First-principles data

With r²SCAN on HSE06 geometries, we obtain for a pair made of Zn at the Al position and Ca at the Al position (Zn_Al–Ca_Al) in wurtzite aluminium nitride (space group P6_3mc, No. 186) (charge +1, spin 3/2, about Cs symmetry, nucleus: Al with 4 N at 1.85 to 1.95 Å, 1.95 Å from the atom with the most spin, mean of 2 alike) (remark: a state with opposed spins is lower; the ground state is unsure; the isotropic part lacks core polarization) a ²⁷Al isotropic hyperfine coupling constant of -7.21 MHz and a ²⁷Al anisotropic hyperfine constant b (A∥ = a + 2b) of 0.21 MHz.
Calculations on a pair made of Zr at the Al position and La at the Al position (Zr_Al–La_Al) in α-aluminum(III) oxide (space group R-3c, No. 167) (charge -1, spin 1, about C1 symmetry, nucleus: Al with 6 O at 1.83 to 2.03 Å, 3.53 Å from the atom with the most spin) with DFT-HSE06 (remark: the isotropic part lacks core polarization) yield a ²⁷Al isotropic hyperfine coupling constant of 10.8 MHz and a ²⁷Al anisotropic hyperfine constant b (A∥ = a + 2b) of 0.64 MHz.